DFT results

Compound & Method & Stretched N-C bond length in the TS geometry (bond breaking) [Å] & Transition-state imaginary-mode wavenumber with immobile slab atoms, sign dropped [cm⁻¹] & net adsorbate charge at the transition state from Bader analysis [e] & ZPE difference between transition state and initial state [eV] \\
\hline
dissociation step *CH$_3$N(C)CH → *CH$_3$NC + *CH on the (111) facet of Ni & rev-vdW-DF2 & 1.85 & 431 & -0.65 & -0.06 \\